Simulation summary

Q: What does r²SCAN+rVV10 give for the (100) surface of Cs2CuMnCl6 (I4/mmm) (7.2 Å film)?
A: The electron affinity (EA) is 5.48 eV.

Q: What does DFT (r2SCAN) give for the (010) surface of FeSbSe (P2$_{1}$/c, No. 14) (slab thickness = 6.0 Å)?
A: The electron affinity (EA) is 4.64 eV.

Q: What does HISS give for the (10-11) surface of corundum-type V2O3 (R-3c) (6.0 Å film)?
A: The electron affinity (EA) is 3.99 eV.

Task: estimate the DFT (PBEsol) result for the (100) surface of Cs2TiBr5I (I4mm) (3.8 Å film).
Answer: electron affinity (EA) 4.54 eV

Q: What does hybrid DFT (HSE06) give for the (010) surface of ordered In$_{0.2}$Al$_{0.8}$As$_{0.6}$Sb$_{0.4}$ (Imm2, No. 44) (slab thickness = 6.3 Å)?
A: The electron affinity (EA) is 4.75 eV.

Task: estimate the HISS result for the (11$\bar{2}$0) surface of BeZn$_{2}$SeTe$_{2}$ (P3m1, No. 156) (slab thickness = 4.1 Å).
Answer: electron affinity (EA) 2.57 eV

Q: What does r²SCAN+D4 give for the (110) surface of Mg2SeTe (I-42d) (13.1 Å film)?
A: The electron affinity (EA) is 3.04 eV.

Task: estimate the DFT (r2SCAN) result for the (010) surface of laurionite-type SrHOI (slab thickness = 10.5 Å).
Answer: electron affinity (EA) 1.39 eV

Q: What does PBEsol+D3(BJ) give for the (100) surface of AgPb2ClBr4 (C2/m) (5.9 Å film)?
A: The electron affinity (EA) is 3.79 eV.

Task: estimate the DFT (LDA) result for a (100) surface slab of ordered Cd$_{0.5}$Hg$_{0.5}$S (thickness ≈ 10 Å, indexed as {110} in the underlying cubic cell).
Answer: electron affinity (EA) 4.90 eV

Q: What does DFT (PBEsol) give for the (10$\bar{1}$0) surface of cesium manganese bromide CsMnBr$_{3}$ (P6$_{3}$/mmc, No. 194) (slab thickness = 13.1 Å) (remark: not the ground state)?
A: The electron affinity (EA) is 3.45 eV.

Q: What does hybrid DFT (HSE06) give for the (110) surface of M-type GdTaO$_{4}$ (slab thickness = 4.8 Å)?
A: The electron affinity (EA) is 1.16 eV.